[r²SCAN] Zr2CSn MAX phase in P6_3/mmc, +0.75% isotropic strain within the (0001) plane: (0001) out-of-plane strain = -0.499 %
[PBE+D3(BJ)] 1T-HfSe2, -1.6% isotropic strain within the (0001) plane: (0001) out-of-plane strain = 0.592 %